DFT results

Within r²SCAN+rVV10, a single Mo adatom on Cu(110) (remark: the adatom is metastable, as it's lower once it enters or rearranges the surface; functionals disagree on its spin) is found to have an adatom–Cu bond length (shortest) at the most stable site of 2.60 Å, a vertical distance above the outermost atom of the clean surface, at the minimum-energy site of 1.41 Å, a Bader charge at the lowest-energy site of 0.40 e and a magnitude of the Hirshfeld atomic spin population N↑ − N↓ of the adatom at the minimum-energy site of 3.74 Bohr magnetons.